Calculated properties

According to PBEsol, HfZrMoN2 (R3m) has a cell volume per atom of 12.8 Å^3/atom. According to r²SCAN, InAl2BN4 (P-42m) has a lowest Γ-point phonon frequency excluding acoustic modes (imaginary reported as negative) of 214.9 cm^-1, a directionally averaged lattice thermal conductivity κL at 300 K of 42.49 W/m·K, a κL (⊥ c, 300 K) of 45.05 W/m·K, a κph ∥ c at 300 K of 37.37 W/m·K and a directionally averaged lattice thermal conductivity at 300 K without isotope scattering of 42.84 W/m·K. According to rVV10, Sn7GeAs8Se8 (P2) (remark: without LO-TO splitting) has a highest Γ-point phonon frequency of 259 cm^-1. According to PBEsol+DMFT, HfV2SSe5 (P3m1) has a largest screened d-shell local moment in the paramagnetic phase of 0.830 μ_B, a largest instantaneous d-shell moment m_inst of 1.966 μ_B and an effective mass enhancement of 1.779.